DFT results

* wurtzite SiC, initialized in the wurtzite phase: GGA-PBEsol ΔE (vs. P63mc phase) 3.38 meV per atom
* sphalerite (ZnS): PET-OMat-S (machine-learned potential) ΔE (vs. P63mc phase) -0.81 meV per atom